Computed values

PtCa2P (#38), (010)-oriented surface, 8.6 Å thick film | r2SCAN+SOC | work function 2.95 eV
W3GaAl3Ge2 (C2), neutral Al vacancy (next to 3 Ga, 2 Ge and 5 W), 27-atom cell | DFT (PBEsol) | density of electronic states g(E) within roughly 0.4 eV on either side of the Fermi level 0.317 states/eV per atom
Hf4CN (#109), (110)-oriented surface, 10.7 Å thick film | DFT (r2SCAN) | surface formation energy 2.71 J/m²
Ca2RaSb2 (#164), Sn substitutional on Sb, 1 out of 12 | DFT (PBEsol) | calculated maximum gap around the Fermi energy 0.799 eV | calculated HOMO-LUMO gap 0.000 eV